With HSE06 hybrid DFT, we obtain for AlHTe in I4̄ a calculated least direct gap of 3.62 eV.
With HSE06 hybrid DFT, we obtain for Ba₂LuTaO₆ in I4/mmm a calculated least direct gap of 4.92 eV.
With r2SCAN meta-GGA, we obtain for LiMnAs in P6̄2m a calculated least direct gap of 0.45 eV.
With HSE06 hybrid DFT, we obtain for Pb₂ZnWO₆ in R3 a calculated least direct gap of 4.09 eV, a density of 9.51 g/cm³ and an energy above competing phases of 74 meV/atom.
With HSE06 hybrid DFT, we obtain for NbIBr₂Cl in P1̄ a calculated least direct gap of 1.71 eV.
Calculations on Rb₂ZnSiS₄ in C2 with HSE06 hybrid DFT yield a calculated least direct gap of 4.51 eV.
Calculations on KScO₂ in I4̄2d with HSE06 hybrid DFT yield a calculated least direct gap of 5.28 eV.
Calculations on GaAl₂BO₆ in Pmn2₁ with HSE06 hybrid DFT yield a calculated least direct gap of 6.58 eV.
Calculations on K₃La(AsO₄)₂ in P2₁ with r2SCAN meta-GGA yield a calculated least direct gap of 4.90 eV.
With r2SCAN meta-GGA, we obtain for Sr2MnMoO6 in P21/c a calculated least direct gap of 0.61 eV.
With HSE06+D3, we obtain for AgAuI4 in P21/c a calculated least direct gap of 0.70 eV and a density of 7.10 g/cm³.
With HSE06 hybrid DFT, we obtain for sulvanite Cu₃NbTe₄ in P4̄3m a calculated least direct gap of 2.02 eV.